DFT results

rSCAN run on Mg₅Se₂Te₃(100) slab (space group C2/m), 18.3 Å thick finished: electron affinity = 3.79 eV
PBE run on HgTe (space group P3221), (10-10) surface, 10.9 Å film finished: electron affinity = 4.21 eV [measured: HgTe (F-43m): electron affinity 5.5 eV]
PBE run on AlAsInP(11-20) slab (space group P3m1), 4.1 Å thick finished: electron affinity = 3.61 eV
PBE run on HZO(110) slab (space group I4₁/a), 5.4 Å thick finished: electron affinity = 2.55 eV
r2SCAN+D3(BJ) run on 2H-copper indium oxide(11-20) slab (space group P6₃/mmc), 5.0 Å thick finished: electron affinity = 4.11 eV
PBE+D3(BJ) run on Bi2InSbTe6 (space group Cm), sheet, 1 layer (remark: doubtful) finished: electron affinity = 4.74 eV
PBE+D3 run on S₃SeSn₂ (space group Pm), atomically thin sheet, 2 layers thick (remark: doubtful) finished: electron affinity = 5.46 eV
HSE06@PBE run on stannous sulfate (space group Pnma), atomically thin sheet, 1-layer finished: electron affinity = 3.37 eV